DFT results

With LAK, we obtain for the CsMgBr3 (10-10) surface [P63/mmc] (13.1 Å film) an electron affinity (EA) of 1.10 eV.
Calculations on a rhodium-on-beryllium substitution in zinc-blende BeS [F-43m] (1 in 27) with r2SCAN0 yield a calculated HOMO-LUMO gap of 2.820 eV, a total magnetic moment per cell of 3 Bohr magnetons and a largest local magnetic moment (spin contribution) of 1.840 Bohr magnetons.
With PET-MAD-S 1.6 (machine-learned potential), we obtain for the SrZn2AlSi (100) surface [I4mm] (10.6 Å film) a surface energy σ of 0.99 J/m^2.
With PBEsol+U+SOC, we obtain for Br substituting for Cl (6-fold site) in Li6FeCl8 [Fm-3m] (6.25% Br) (remark: doubtful: the cells may be in different spin or electronic states, so their differences needn't come from the stated change) a largest magnitude of the atomic orbital moment μL of 0.110 Bohr magnetons.
With r2SCAN meta-GGA, we obtain for neutral nitrogen on the carbon site in Ti4Si2CN [P-3m1] (32-atom cell) a density of states within about 0.4 eV of the Fermi energy of 0.396 states/eV per atom.
With SevenNet-l3i5 (machine-learned potential), we obtain for the ScMnRh2 (110) surface [Fm-3m] (6.5 Å film) a surface energy σ of 1.54 J/m^2.
With HSE06 hybrid DFT, we obtain for the ordered Sn0.2Ge0.8Se0.4Te0.6 (11-20) surface [R3m] (8.3 Å film) a calculated lowest direct bandgap of 1.201 eV.
With HSE06 hybrid DFT, we obtain for a ruthenium-on-lithium substitution in ferroelectric LiNbO3 (12.5% Ru) a calculated largest gap near EF of 2.676 eV and a calculated HOMO-LUMO gap of 0.000 eV. In experiments on undoped LiNbO3 (R3c), the band gap is 4.0 eV (approximate).
With optPBE-vdW, we obtain for the Zr2Ge (100) surface [I4/mmm] (5.8 Å film) a density of states within about 0.2 eV of the Fermi energy of 1.234 states/eV per atom.
With HSE06 hybrid DFT, we obtain for the FrGaS2 (001) surface [C2/c] (10.9 Å film) an ionization energy of 5.86 eV.
With DFT (PBEsol), we obtain for MgCo5Ga4 [P4/mmm] a density of states within about 0.2 eV of the Fermi energy of 0.401 states/eV per atom, a modulus of rigidity (Hill average) of 92.73 GPa, a Young's modulus E in the Hill approximation of 235.4 GPa, an elastic modulus C11 of 257.1 GPa, an elastic modulus C12 of 137.1 GPa and an elastic modulus C13 of 122.7 GPa.
Calculations on the Y2CrMoCSi2 (010) surface [Cm] (5.6 Å film) with r2SCAN+rVV10 (remark: doubtful: the run may have ended in a false, metastable or unconverged electronic or spin state) yield a total magnetic moment per atom of 0.53 Bohr magnetons per atom.